Computed values

Q: What does GGA-PBEsol give for trigonal PtFe5 in P-3m1?
A: The net moment is 2.21 μB/atom.

Task: estimate the GGA-PBE result for orthorhombic Pd5CoSn2 in Pmm2 (P = 2.5 GPa).
Answer: net moment 0.22 μB/atom

Task: estimate the BLYP result for trigonal Pd2CoNi in P3m1 (in the unit cell of Fe2CoNi).
Answer: net moment 0.72 μB/atom

Task: estimate the GGA-PBEsol result for tetragonal MnFeGe4 in I422 (-1% isotropic strain within the (100) plane).
Answer: net moment 0.39 μB/atom

Q: What does DFT-LDA give for tetragonal Sr2MnO4 in I4/mmm (+1.12% shear, axes [100] and [001])?
A: The net moment is 0.00 μB/atom.

Task: estimate the GGA-PBE result for orthorhombic Ca2Fe3Ge2 in Pmma.
Answer: net moment 0.74 μB/atom

Q: What does GGA-PBEsol give for monoclinic CaCoSi2O6 in C2/c (+2% [010] uniaxial strain)?
A: The net moment is 0.30 μB/atom.

Q: What does WC give for orthorhombic Ru3Co5 in Pmm2?
A: The net moment is 0.73 μB/atom.